We ran DFT (PBEsol) on Pt (space group Fm-3m) (in tension along [100], other stresses relaxed) (remark: sensitive to the electronic smearing; past the first instability in r2SCAN) and found that its true axial stress σt under 7.5% tensile strain is 11.8 GPa, its true axial stress σt under 10% tensile strain is 15.4 GPa, its true axial stress σt under 12.5% tensile strain is 19.3 GPa, its true axial stress σt under 15% tensile strain is 23.0 GPa, its true axial stress σt under 17.5% tensile strain is 26.2 GPa and its true axial stress σt under 20% tensile strain is 28.4 GPa.
When the reaction Al(CH3CH(CH2)CH3)3* → Al(CH3CH(CH2)CH3)2* + CH3CH(CH2)CH3* on Al-terminated RuAl(100) precovered with 13.6 O per nm² (1.61 nm² cell) is calculated with rev-vdW-DF2 (remark: the layer has a lower arrangement that the search missed; the saddle has no imaginary mode on a rigid slab; the surface itself rearranges; the layer rearranges into a lower form than its reference; the search may have missed a lower arrangement of the layer; may include a further rebuilding of the surface), the Al-C separation at the saddle point for the dissociating bond is 2.12 angstrom and the total net Bader charge of the adsorbed species in the TS geometry is 0.09 e.
We ran optB86b-vdW on r²SCAN geometries on Ru diffusing by the vacancy mechanism in Mo3Si (space group No. 223) (occupying the Mo lattice site, associated with a missing Mo atom) (remark: not checked against measurements; an upper bound; activation energies built on it missed their lab check) and found that its diffusion barrier along [010] is 2.85 eV, its upper bound on the barrier to 3D long-range migration, Em is 2.86 eV and its highest transition-state energy among the impurity hops, referenced to the ground-state impurity–vacancy complex is 2.26 eV.
We ran r2SCAN meta-GGA on a Ga vacancy near the In0.5Ga0.5As(110)/Al2O3 interface (5.0 Å into the In0.5Ga0.5As from interface 1, the upper (110) face of In0.5Ga0.5As against Al2O3, at a site bonded to 4 As, Fermi level at the VBM of In0.5Ga0.5As, against α-Ga) (remark: one site in one model; the defect moves or rebonds away from this site; not checked against measurements) and found that its ΔEf, charge state +1 is 2.43 eV.
When a single Br atom on a pristine freestanding 1H-WSe2 monolayer is calculated with HSE06-D3(BJ) on r²SCAN+rVV10 geometries (remark: r2SCAN+rVV10 missed the one such barrier measured; bonds of the sheet break open; new bonds form within the sheet; the atom probably desorbs more easily than it passes; partly strain, at r2SCAN+rVV10's lattice constant), the energy barrier from its landing spot through the sheet to the opposite side is 7.41 eV.
We ran r2SCAN meta-GGA on an O atom (bonded to 3 In and 1 Ga at 2.06 to 2.31 Å) in amorphous oxide with a metal composition of In:Ga:Zn = 10:1:1 (defect-free, melt-quenched sample 7) (remark: such values missed their lab check; a learned potential made the glass) and found that its nuclear quadrupole coupling constant C_Q of ¹⁷O is 1.73 MHz and its EFG asymmetry parameter η is 0.78.
When 3/4-ML F-covered GaN(0001) (ML = one F per top Ga) (in-plane supercell area: 1.05 nm2) is calculated with HSE06//r²SCAN+rVV10 (remark: the polar slab has an unscreened field), the valence-band maximum (VBM) of the upper half-slab on the absolute vacuum scale is -8.98 eV and the lowest empty level of the top half of the slab, measured from vacuum is -4.97 eV.
We ran ωB97M-V/SMD//B3LYP-D4 on the aqueous cleavage of the Si-O bond of Si(OH)3-OPO(OH)2 (a cluster model of phosphosilicate glass) by water (helped by NH3) (3 further explicit waters, etchant at 1 mol/L, associative path) (remark: this method missed its lab check) and found that its gas-phase electronic contribution to the activation free energy at 25 °C is 8.8 kJ mol⁻¹, its continuum solvation term of the activation Gibbs energy ΔG‡ at 25 °C is 42.9 kJ mol⁻¹, its ΔZPVE term in ΔG‡ (25 °C) is -6.5 kJ mol⁻¹, its thermal contribution to the activation enthalpy (excluding zero-point energy) at 25 °C is -4.0 kJ mol⁻¹ and its −TΔS contribution to ΔG‡ at 25 °C is 9.2 kJ mol⁻¹.
We ran r²SCAN on HSE06 geometries on a pair made of C on the N site and Si on the B site in cubic BN (charge +1, spin 1/2, about C3v symmetry, nucleus: N with 3 B at 1.57 Å and 1 Si at 1.69 Å, 2.81 Å from the atom with the most spin, mean of 3 alike) (remark: probably depends on the cell's size) and found that its ¹⁴N nuclear quadrupole coupling constant is -0.84 MHz and its N↑ − N↓ in the atom's Voronoi cell is 0.021 electrons.
We ran r²SCAN+rVV10 on rescaled r²SCAN geometries on O at a vacancy trap on the Nb sublattice of NbSi2 (space group No. 180) (vacancy creation plus O insertion beside 3 Si, H2O dissociating to supply O and give off H2, removed Nb at the pure element's chemical potential) (remark: not checked against measurements) and found that its solution energy without ZPE correction is 4.45 eV and its solution energy E_sol with r²SCAN ZPE is 4.23 eV.
When P trapped at a vacancy of Rh in RhSi (space group Pnma) is calculated with r²SCAN+rVV10 on rescaled r²SCAN geometries (remark: not checked against measurements; the lowest interstitial has a host atom off its site, which may take a high barrier to reach; in the undisturbed crystal it would dissolve less, bind to vacancies more strongly and perhaps move faster), the log₁₀ cv for 50% P trapping at 100 °C (cv in vacancies per host atom) is -33.2, the log₁₀ cv for 50% P trapping at 400 °C (cv in vacancies per host atom) is -18.5 and the log₁₀ cv for 50% P trapping at 800 °C (cv in vacancies per host atom) is -11.6.
When an O atom (of a hydroxyl; neighbours Zn at 1.90 Å (which has 4 O), Zn at 1.95 Å (4 O), Ga at 2.26 Å (5 O); H at 1.005 Å; 1.01 Å from the defect) at interstitial H (charge +1; as a hydroxyl; nearest metals Ga at 2.3 Å, Zn at 2.4 Å, Zn at 2.4 Å, Ga at 2.7 Å and Ga at 3.0 Å) in amorphous oxide with a metal composition of In:Ga:Zn = 1:4:1 (broadened by 1 eV, energy scale aligned to the experimental peak of ZnO) is calculated with r²SCAN with half a core hole (remark: such values missed their lab check; a learned potential made the glass), the oxygen K-edge XAS onset (0.25 Mb cross-section threshold) is 533.99 eV, the centroid energy of the O K-edge absorption spectrum between 528 and 548 eV is 540.65 eV, the 1st peak energy in O K-XANES (of 3 peaks) is 536.2 eV, the absorption peak position E_peak at the O K edge (peak 2 of 3) is 540.8 eV and the energy of the 3rd of 3 peaks in the O K-edge XAS spectrum is 545.2 eV.
When gaseous InMe(NMe3) (name: methyl(trimethylamine)indium) is calculated with G0W0@ωB97X-D3(BJ)//ωB97X-D3(BJ) (remark: not checked against measurements), the IE of occupied level 2, numbered from the top with degenerate levels merged is 9.3 eV, the IE of occupied level 3, numbered from the top with degenerate levels merged is 11.4 eV, the IE of occupied level 4, numbered from the top with degenerate levels merged is 12.7 eV, the IE of occupied level 5, numbered from the top with degenerate levels merged is 13.5 eV, the IE of occupied level 6, numbered from the top with degenerate levels merged is 13.8 eV and the IE of occupied level 7, numbered from the top with degenerate levels merged is 14.6 eV.
We ran ωB97X-D3(BJ) on the gas-phase oxidative-addition reaction [Rh(acac)(CO)] + H2S → [RhH(acac)(SH)(CO)] (acac: acetylacetonate) and found that its first reactant's Hirshfeld charge on rhodium is 0.26 e, its d(S–H) of the reacting bond in the second reactant is 1.34 angstrom, its MBO of the reacting S–H bond in reactant 2 is 0.99 and its Hirshfeld charge on S in the second reactant is -0.13 e.
We ran r2SCAN meta-GGA on an O atom (bonded to 2 In and 2 Zn; to 2 In and 1 Zn without the defect; 2.66 Å from the defect) at an O vacancy with one H 3.4 Å away (charge -1; as H on metal; the missing O was bonded to 3 In and 1 Zn; the metals nearest to the vacant site are Ga at 1.6 Å, In at 1.7 Å, In at 2.4 Å, Zn at 3.0 Å and In at 3.6 Å) in amorphous In-Ga-Zn oxide (In:Ga:Zn = 2:1:1) (remark: such values missed their lab check; a learned potential made the glass; metals trap two of the electrons, and in HSE06 such forms are almost never as stable as charge +1) and found that its nuclear quadrupole coupling constant C_Q of ¹⁷O is -2.99 MHz and its EFG asymmetry parameter η is 0.19.
When Sn at an interstitial site in Mo2C (space group No. 60) is calculated with r2SCAN meta-GGA, the partial charge on tin from Bader analysis is 0.05 e, the magnetic moment on the Sn atom is 0 μ_B, the relaxation volume is 20.8 Å³, the shortest Sn-Mo interatomic distance is 2.50 angstrom and the shortest Sn-C interatomic distance is 2.65 angstrom.
When an O atom (of a hydroxyl; neighbours In at 2.11 Å (which has 5 O), In at 2.18 Å (5 O), In at 2.27 Å (6 O); H at 0.995 Å; 0.99 Å from the defect) at interstitial H (charge -1; as a hydroxyl; nearest metals Ga at 2.3 Å, Ga at 2.6 Å, In at 2.6 Å, Ga at 2.7 Å and In at 2.7 Å) in amorphous In-Ga-O with In:Ga = 1:1 is calculated with LAK ΔSCF on r²SCAN geometries (remark: a learned potential made the glass; metals trap two of the electrons, and in HSE06 such forms are almost never as stable as charge +1; includes a lasting rearrangement of the glass; without the cell's charged background, about 0.2 eV higher per unit of positive charge), the XPS chemical shift ΔEb of the O 1s level relative to its mean in the defect-free film is 0.76 eV.
We ran r2SCAN meta-GGA on heavily doped ZnSe (F-43m) with 3.12% substitution of Se by Cl ([Cl] = 6.9×10²⁰ cm⁻³) (periodically repeated neutral dopants, lattice constants fixed at the undoped r2SCAN values) (remark: not checked against measurements; rough, as the carriers share unlike valleys) and found that its direction-averaged linear strain of the lattice at zero stress is 0.304 %, its lattice strain Δa/a0 normalised by the number of dopant atoms per unit volume is 4.43 Å³ and its computed shift in band-gap energy when only the dopants' lattice strain is included is -0.039 eV.
When a Ga atom (with a share of the trapped electrons; neighbours O at 1.94, 2.00, 2.01 and 2.20 Å; nearest metal Ga at 2.54 Å; 3.38 Å from the defect) at interstitial H (charge -1; as a hydroxyl; nearest metals Ga at 2.4 Å, Ga at 2.5 Å, Ga at 2.5 Å, Ga at 2.7 Å and Ga at 2.8 Å) in amorphous In-Ga-O with In:Ga = 1:5 is calculated with LAK ΔSCF on r²SCAN geometries (remark: not checked against measurements; a learned potential made the glass; metals trap two of the electrons, and in HSE06 such forms are almost never as stable as charge +1; without the cell's charged background, about 0.2 eV higher per unit of positive charge), the XPS chemical shift ΔEb of the Ga 2p level relative to its mean in the defect-free film is -0.21 eV.
When S at a vacancy trap site in Al (space group No. 225) (sulfur uptake from H2S with H2 evolution, at a site bordered by 9 Al, counting the cost of creating the vacancy) is calculated with r²SCAN+rVV10 on rescaled r²SCAN geometries (remark: not checked against measurements), the solution energy without ZPE correction is 0.84 eV and the solution energy E_sol with r²SCAN ZPE is 0.73 eV.
When an ordered monolayer of the carboxylic acid C13H26O2 (R-COOH → RCOO* + H*, R = dodecyl, H* on a surface anion) on bare monoclinic ZrO2(001) (2.48 molecules per nm², 2 per cell) is calculated with optB88-vdW on rev-vdW-DF2 geometries (remark: not checked against measurements; the surface may rebuild to a lower form; includes a rearrangement of the surface), the average reaction energy per adsorbate (uncoated surface and gas as reference, negative = favourable) is -3.66 eV.
When the band of the skeletal bend at CH bonded to two C and two Ru (mixed with the skeletal bend at CH bonded to two C and Ru; Ru-C stretch of CH bonded to two C and Ru; one mode per cell) at the reacting site after the step RuCp2 → Ru(C5H5)* + C5H5* on bare Ru(0001) (1.0 nm² cell) is calculated with rev-vdW-DF2 (remark: not checked against measurements; the product may have lower forms), the absolute IR intensity A per cell (E-field perpendicular to the surface) is 0.0 km/mol.
When a Hf atom (bonded to 6 O at 2.01 to 2.21 Å; bonded to the added O; 1.4 Å into the amorphous HfO2 from the interface) at interstitial O (charge +2; 1.8 Å into the amorphous HfO2 from the interface) in a stack of HfO2 on SiO2 (both amorphous) is calculated with HSE06 ΔSCF (remark: atoms' shifts narrowly missed their lab check; one small model of the interface; includes a wider rearrangement of the stack; atoms move off their sites; the frozen core made Hf's shifts 21% too large in test molecules), the Hf 4f core-electron binding energy shift (ΔCEBE), zeroed at the interior average of the amorphous HfO2 film without the defect is 0.62 eV.
We ran r²SCAN with a full core hole on an O atom (neighbours Ga at 1.85 Å (which has 4 O), Zn at 1.91 Å (4 O), In at 2.16 Å (5 O); 1.68 Å from the defect) at an O vacancy (charge +2; the missing O was bonded to 1 In, 1 Ga and 2 Zn; nearest metals Zn at 1.9 Å, Ga at 2.0 Å, Zn at 2.4 Å, In at 2.5 Å and Ga at 3.2 Å) in amorphous InGaZnO4 (broadened by 1 eV, energy scale aligned to the experimental peak of ZnO) (remark: not checked against measurements; a learned potential made the glass) and found that its O K-edge σ_abs at peak 1 of 2 is 1.20 Mb and its oxygen K-edge photoabsorption cross section at peak 2 of 2 is 0.52 Mb.
When a pair made of P on the Si site and N at an interstitial site in 4H-SiC (4H polytype, charge +1, C1 symmetry, local vibrational mode: the highest of 4, mainly a stretch of C-N) is calculated with RPBE at r²SCAN's lattice, the harmonic frequency ω is 1348 cm⁻¹.
When a pair made of an O monovacancy and H at an interstitial site in hexagonal La2O3 (space group No. 164) (charge +1, at a 6-fold site of O, D3d symmetry) is calculated with HSE06 at r²SCAN's lattice (remark: the H fills the vacancy), the mean H–La distance over 6 neighbors of the defect H atom in a 70-site cell with one k-point is 2.820 angstrom.
We ran DD-RSH-CAM on N at an interstitial site in cristobalite-like GeSe2 (space group No. 122) (remark: this charge state isn't settled) and found that its nearest-neighbor N-Se distance (charge state +1) is 1.81 angstrom, its nearest-neighbor N-Se distance (charge state 0) is 1.79 angstrom, its nearest-neighbor N-Ge distance (charge state -1) is 1.86 angstrom, its nearest-neighbor N-Ge distance (charge state -2) is 1.85 angstrom and its nearest-neighbor N-Ge distance (charge state -3) is 1.84 angstrom.
When W on the Ga site in β-Ga2O3 (space group No. 12) (charge 0, spin 3/2, on the Ga site with 6 O at a mean 2.00 Å, about Cs symmetry, nucleus: O with 2 Ga at 1.82 Å and 1 W at 2.07 Å, 2.07 Å from the atom with the most spin) is calculated with r²SCAN on HSE06 geometries (remark: in a test radical the isotropic part was over 25% off the all-electron value), the a_iso(¹⁷O) is -4.19 MHz and the ¹⁷O dipolar hyperfine coupling T (A∥ = a_iso + 2T) is -1.73 MHz.
We ran HSE06 on r²SCAN+rVV10 geometries on a free-standing (100) film of 6 cation layers cut from non-polar orthorhombic (Pbcn) Hf0.5Zr0.5O2 (indexed on a 4.9 × 5.7 × 5.2 Å cell, Hf and Zr in alternate planes, at -3% biaxial strain, bare) (remark: not checked against measurements; it may have no barrier to the lower form; only metastable) and found that its γ_surf (mean of both faces, relative to the equally strained crystal) is 2.01 J/m^2, its energy with respect to strain-free monoclinic bulk (P21/c) is 714.4 meV per cation and its absolute value of the vacuum-level discontinuity across the film is 0.27 eV.
When the SiH3CH3* → CH3* + SiH3* step on Si-terminated TaSi2(10-12) already holding 3.9 N(CH3)2* per nm² (periodic surface cell of 1.53 square nanometres) is calculated with harmonic transition-state theory on r²SCAN+rVV10//rev-vdW-DF2 (remark: the same calculation in rev-vdW-DF2 missed its lab check on clean surfaces' barriers; the surface itself rearranges; the layer rearranges into a higher form than its reference, and a lower one may exist; only an estimate, as no saddle converged), the log10 of the backward rate constant in site⁻¹ s⁻¹ at 300 °C and unit coverages is -7.9.
When Bi_Zr in a-Ni50Zr50 (averaged over sites) is calculated with PBEsol on r²SCAN geometries (remark: the same calculation in r2SCAN missed its lab check; a learned potential made the glass; only 2 sites gave a value; sites were chosen for an easy hop of the host's atom), the vacancy-mechanism activation energy referenced to Zr self-diffusion, ΔEm − Eb with Eb positive for attraction is -0.09 eV.
When a pair made of N on the As site and Si on the As site in GaAs (charge -1, Cs symmetry, atom: the defect's N, with 4 Ga as neighbours) is calculated with r2SCAN meta-GGA, the largest principal self-force constant with all other atoms frozen is 10.6 eV/Å², the middle eigenvalue of the on-site force-constant matrix with all other atoms held fixed is 9.90 eV/Å² and the minimum principal value of the onsite force-constant tensor Φii (all other atoms clamped) is 8.86 eV/Å².